Computed values

Mg2RhGa8 (space group P4/mmm, No. 123) by DFT (r2SCAN) => mean Bader effective charge Q_B of Mg 1.60 e, mean Bader effective charge Q_B of Rh -1.02 e, mean Bader effective charge Q_B of Ga -0.27 e
Ni2AgAl3 (space group P4/mmm, No. 123) by DFT (r2SCAN) => mean Bader effective charge Q_B of Ni -2.04 e, mean Bader effective charge Q_B of Ag -0.84 e, mean Bader effective charge Q_B of Al 1.64 e
Ni8GaAs2 (space group C2/m) by DFT (r2SCAN) => mean Bader effective charge Q_B of Ni 0.00 e, mean Bader effective charge Q_B of Ga 0.40 e, mean Bader effective charge Q_B of As -0.21 e
La2IrPd3Sn4 (space group P-4m2) by DFT (r2SCAN) => mean Bader effective charge Q_B of La 1.62 e, mean Bader effective charge Q_B of Ir -1.23 e, mean Bader effective charge Q_B of Pd -0.94 e, mean Bader effective charge Q_B of Sn 0.20 e
Ca2ScPd2 (space group P4/mbm, No. 127) by DFT (r2SCAN) => mean Bader effective charge Q_B of Ca 1.30 e, mean Bader effective charge Q_B of Sc 0.88 e, mean Bader effective charge Q_B of Pd -1.74 e
Mg2RhZn3 (space group R-3m) by DFT (r2SCAN) => mean Bader effective charge Q_B of Mg 1.56 e, mean Bader effective charge Q_B of Rh -1.84 e, mean Bader effective charge Q_B of Zn -0.43 e
Mg4Cu2In3 (space group C2/m, No. 12) by DFT (r2SCAN) => mean Bader effective charge Q_B of Mg 1.46 e, mean Bader effective charge Q_B of Cu -1.34 e, mean Bader effective charge Q_B of In -1.05 e
La3VO6 (space group Cmc21, No. 36) by r2SCAN+U => mean Bader effective charge Q_B of La 2.13 e, mean Bader effective charge Q_B of V 1.81 e, mean Bader effective charge Q_B of O -1.37 e